At the DFT (PBE) level, Co2 Fe3 Mn1 Ni2 in Fmmm, orthorhombic (+2% (001) biaxial strain, out-of-plane dimension fixed) (remark: doubtful) shows an energy relative to the unstrained cell of 10.69 meV/atom.

At the rigid-ion Morse (force field) level, rutile titanium dioxide in P4_2/mnm, tetragonal ((100) plane strained biaxially by -3%) shows an energy relative to the unstrained cell of 25.77 meV/atom and a mean in-plane stress, positive in tension of -13.55 GPa.

At the PET-OMat-S (machine-learned potential) level, Mo2 Nb1 Ti1 in C2/m, monoclinic (sheared by +3% between the [001] and [010] axes) shows an energy relative to the unstrained cell of 2.499 meV/atom and a shear stress of 1.637 GPa.

At the r2SCAN meta-GGA level, Pt1 Si4 Ti1 Zr2 in Pm, monoclinic (-3% (001) biaxial strain, out-of-plane dimension fixed) shows an energy relative to the unstrained cell of 33.50 meV/atom and a mean in-plane stress, positive in tension of -11.25 GPa.

According to PBE+D3(BJ), ordered In0.5Ga0.5S in P-6m2, hexagonal (+1.5% uniaxial strain parallel to [0001]) has an energy relative to the unstrained cell of 0.423 meV/atom and a uniaxial stress, positive in tension of 0.479 GPa.

According to PBE+D3(BJ), Pt1 S2 Se2 Zr1 in P3m1, trigonal (sheared by +2.25% between the [0001] and [1-100] axes) has an energy relative to the unstrained cell of 0.328 meV/atom and a shear stress of 0.211 GPa.

According to DFT (PBEsol), lutetium chromite in Pnma, orthorhombic ((001) plane strained biaxially by +2%) (remark: not the ground state; doubtful) has an energy relative to the unstrained cell of 9.065 meV/atom.

At the rigid-ion Morse (force field) level, Mg2SnGeO6 in R3 (+2.25% shear strain between [1-100] and [0001]) shows an energy relative to the unstrained cell of 0.962 meV/atom and a shear stress of 1.278 GPa.

At the rigid-ion Morse (force field) level, ordered Mg0.5Zn0.5GeO3 in R3, rhombohedral (+1.6% [0001] uniaxial strain, lateral dimensions fixed) shows an energy relative to the unstrained cell of 2.410 meV/atom and a uniaxial stress, positive in tension of 4.761 GPa.

According to DFT-LDA, ordered Mg0.25Cd0.75Te in P3m1, trigonal (+1% uniaxial strain parallel to [11-20]) has an energy relative to the unstrained cell of 0.375 meV/atom and a uniaxial stress, positive in tension of 0.394 GPa.

At the PET-OMAD-S (machine-learned potential) level, Hf1 N4 Nb2 V1 in P2/m, monoclinic ((100) plane strained biaxially by +0.8%) shows an energy relative to the unstrained cell of 1.725 meV/atom and a mean in-plane stress, positive in tension of 3.354 GPa.

According to SevenNet-l3i5+D3(BJ) (machine-learned potential), hexagonal barium chloride (-1.5% uniaxial strain parallel to [11-20]) has an energy relative to the unstrained cell of 0.719 meV/atom and a uniaxial stress, positive in tension of -0.531 GPa.

According to EAM (force field), Al2 Cu1 in I4/mmm, tetragonal (+2% uniaxial strain parallel to [100]) has an energy relative to the unstrained cell of 3.227 meV/atom and a uniaxial stress, positive in tension of 3.781 GPa.

At the PET-OMat-S (machine-learned potential) level, As1 Li1 Mn1 in P4/nmm, tetragonal ((001) plane strained biaxially by +1%) shows an energy relative to the unstrained cell of 1.382 meV/atom and a mean in-plane stress, positive in tension of 1.491 GPa.

According to PET-OMat-S (machine-learned potential), ordered Hf0.5Ti0.5Si in P2_1/m, monoclinic (-1% uniaxial strain parallel to [010]) has an energy relative to the unstrained cell of 0.839 meV/atom and a uniaxial stress, positive in tension of -1.729 GPa.

At the MACE-MPA-0 (machine-learned potential) level, Nb3 O8 Ti1 in C2/m, monoclinic ((001) plane strained biaxially by -3%) shows an energy relative to the unstrained cell of 15.45 meV/atom and a mean in-plane stress, positive in tension of -6.987 GPa.

At the PET-OMat-S (machine-learned potential) level, Ba8Sb4OH2 in I4/mmm (+1.2% biaxial strain in the (001) plane) shows an energy relative to the unstrained cell of 2.255 meV/atom and a mean in-plane stress, positive in tension of 0.820 GPa.

According to MACE-MPA-0 (machine-learned potential), Hf1 Mo1 N2 in P-6m2, hexagonal (sheared by +4.5% between the [11-20] and [1-100] axes) has an energy relative to the unstrained cell of -4.292 meV/atom and a shear stress of -1.308 GPa.

According to r2SCAN meta-GGA, ordered Sn0.125Si0.375Ge0.5 in Pmm2, orthorhombic ((001) plane strained biaxially by +2%) has an energy relative to the unstrained cell of 7.698 meV/atom and a mean in-plane stress, positive in tension of 2.653 GPa.

According to PET-OMat-S (machine-learned potential), ordered AlP0.5As0.5 in R3m, rhombohedral ((0001) plane strained biaxially by -1%) has an energy relative to the unstrained cell of 2.282 meV/atom and a mean in-plane stress, positive in tension of -1.693 GPa.

According to r2SCAN meta-GGA, Ba2 O6 Sn1 Ti1 in P4/mmm, tetragonal ((001) plane strained biaxially by +2%) has an energy relative to the unstrained cell of 9.913 meV/atom and a mean in-plane stress, positive in tension of 6.017 GPa.

According to GFN1-xTB (tight binding), Co1 Ni3 Si8 in C2/m, monoclinic ((100) plane strained biaxially by -1%) has an energy relative to the unstrained cell of 1.254 meV/atom and a mean in-plane stress, positive in tension of -1.401 GPa.

At the GFN1-xTB (tight binding) level, ordered Si0.0625Ge0.9375 in P3m1, trigonal ((0001) plane strained biaxially by +1%) shows an energy relative to the unstrained cell of 2.086 meV/atom and a mean in-plane stress, positive in tension of 1.354 GPa.

At the PET-OMat-S (machine-learned potential) level, Cr2GaAs in P21 (+6.75% shear strain between [100] and [010]) shows an energy relative to the unstrained cell of 15.97 meV/atom and a shear stress of 5.144 GPa.